## gas-phase ion-pair formation e⁻ + HfF4(NHMe2) → HfF3(NHMe2)⁺ + F⁻ + e⁻
r2SCAN-D4//ωB97X-D3(BJ) results
remark: not checked against measurements
thermochemical threshold Eth(0 K): 9.22 eV

## interstitial H in a non-crystalline In-Ga-Zn mixed oxide (In:Ga:Zn = 1:1:4 by moles of metal), charge: 0, H–Zn bonds: 1.67 Å and 1.70 Å, nearest O to H: 2.57 Å
DFT-r2SCAN results
remark: a learned potential made the glass
Bader charge of the hydrogen atom: -0.27 e

## SiMe3Cl adsorbed on α-cristobalite SiO2(101) with 4.9 F per nm², undissociated, 0.61 molecules/nm²
r2SCAN+rVV10 results
remark: not checked against measurements
binding energy to the surface (negative if bound): -0.45 eV

## first transition state in the aqueous cleavage of the Si-O bond of Si(OH)2-O in the ring Si(OH)2O(Si(OH)2O)2 (a cluster model of strained SiO2) by acid hydrolysis with H3O⁺, 3 further explicit waters, etchant at 1 mol/L, associative path; at this point: Si-O forms
ωB97M-V/SMD//B3LYP-D4 results
Wiberg bond order between the central Si and the leaving O: 0.65
central Si atomic charge (IAO): 1.92 e
IAO partial charge of the leaving oxygen atom: -1.03 e
Wiberg bond index of the forming Si–O bond: 0.22

## post-reactive complex in the gas-phase reaction of SiH3N(CH3)2 with HCOOH to give SiH3OCHO and HN(CH3)2, singlet spin state
ωB97X-D3(BJ) results
interatomic distance R(Si-N) for the bond cleaved during the reaction: 2.21 angstrom
Si–N Mayer BO (bond cleaved in the reaction): 0.36
interatomic distance R(H-O) for the bond cleaved during the reaction: 4.58 angstrom
H–O Mayer BO (bond cleaved in the reaction): 0.00
Si–O distance (bond formed in the reaction): 1.76 angstrom
Mayer bond order of the new Si–O bond made by the reaction: 0.86

## β-Si3N4, Si(N)–Hf(Si) pair, Cs-symmetric defect, net charge +4
RPBE at r2SCAN's lattice results
remark: further local modes may be missing
shortest Si–N bond length at the defect: 1.668 angstrom

## H-elimination step cyclo[C(CHCH2)CHCHCHCH]* → cyclo[C(CHCH)CHCHCHCH]* + H* on an Rh(111) slab
r2SCAN+rVV10//rev-vdW-DF2 results
remark: not checked against measurements; the slab's lower magnetic state isn't used
energy change of the surface reaction, each species adsorbed on its own: -0.07 eV

## a-InGaZnO4 at a low density of 4.75 g/cm³, O atom (bonded to 2 In and 1 Ga at 1.85 to 2.15 Å), defect-free, melt-quenched sample 5
HSE06 on r2SCAN geometries results
remark: such values missed their lab check; a learned potential made the glass
¹⁷O quadrupole coupling constant (C_Q): 4.88 MHz

## bare Mo(110), surface Mo atom (bonded to H and 10 Mo, and to C and In of the adsorbate; 0.3 Å above the adsorbate-free surface's top heavy atom) beside the adsorbed product of the step InMe3 → InMe2* + Me*, coverage 0.89 per nm²
r2SCAN ΔSCF on r2SCAN+rVV10 geometries results
remark: its lab check passed, but had no case like this; the product may have lower forms
Mo 3d5/2 BE (vs. EF, one-point calibration to experiment): 228.02 eV
ΔBE(Mo 3d5/2) vs. the substrate peak: 0.12 eV
Mo 3d5/2 initial-state shift vs. the substrate line: 0.24 eV
Mo 3d5/2 core-level shift from the substrate line (final-state part only): -0.12 eV

## HF2⁻ pathway for Si–N cleavage of the SiO_xN_y model cluster Si(OSiH3)(NH2)2-NHSiH3 in water, 3 additional explicit H₂O, etchant at 1 mol L⁻¹, associative reaction path
ωB97M-V/SMD//B3LYP-D4 results
remark: this method missed its lab check
G(product complex) − G(separated reactants) at 25 °C: -47.7 kJ mol⁻¹

## bare tetragonal W2N(001), of the β-Mo2N type, reaction H2 → H* + H* (with one H going to the surface's N), lateral cell area: 1.46 nm²
RPBE//r2SCAN+rVV10 results
remark: r2SCAN+rVV10 missed its lab check on barriers; its electronic state is in doubt; the slab has a lower form
transition-state level, with the zero of energy at the separated reactants: 0.87 eV

## hafnium zirconium oxide HfZrO4 (Pc), W(Hf)–N(O) pair, polar orthorhombic phase, alternating Hf and Zr (001) planes, +1 charge state, 3-fold coordinated O site, C1 symmetry
DFT-r2SCAN results
bond length r(N–W) in the defect centre: 1.758 angstrom
total spin magnetic moment: 0 μB

## oxygen vacancy near the interface of a HfO2/SiO2 bilayer on (001)-oriented Si0.75Ge0.25 strained to the lattice parameter of Si, 0.7 Å into the amorphous SiO2 from interface 1, the upper (001) face of Si0.75Ge0.25 against SiO2, total charge 0, reaction: Si-Si + H2 → Si-H + H-Si
DFT-HSE06 results
remark: one path at one site in one model; not checked against measurements
ΔETS vs. neutral site + H2(g): 1.66 eV
FS energy referenced to the separated reactants, neutral site and gas-phase H2: -0.75 eV

## bond scission in Ni(CO)4* to give Ni(CO)3* and CO* on the NiAl(110) slab terminated by Al and Ni and precovered with nickel at 22.4 atoms/nm², simulation cell of 0.94 nm² in the surface plane
harmonic transition-state theory on r2SCAN+rVV10//rev-vdW-DF2 results
remark: the same calculation in rev-vdW-DF2 missed its lab check on clean surfaces' barriers; the surface itself rearranges; may include the slab's own magnetism; an adsorbed state may be short-lived; it may split as it lands; may be too fast, as any rise to the separated fragments isn't counted
base-10 logarithm of the forward reaction rate constant in s⁻¹ at 200 °C: 11.1
base-10 logarithm of the forward reaction rate constant in s⁻¹ at 300 °C: 11.4
base-10 logarithm of the forward reaction rate constant in s⁻¹ at 400 °C: 11.6

## 1T-HfS2 (P-3m1), P on S's site
r2SCAN+rVV10 with HSE06 band edges results
remark: unreliable, as a larger cell changes the relaxation energy greatly; this method missed its lab check on levels
reorganisation energy λ for electron capture by a centre of charge 0: 0.50 eV
average phonon energy for electron capture in charge state 0: 25 meV

## amorphous indium gallium zinc oxide with an atomic ratio of In:Ga:Zn = 4:2:3, O atom (bonded to 2 In and 2 Zn at 1.98 to 2.25 Å), defect-free, melt-quenched sample 3
HSE06 on r2SCAN geometries results
remark: such values missed their lab check; a learned potential made the glass; the sign means little, as η is near 1
¹⁷O quadrupole coupling constant (C_Q): -2.29 MHz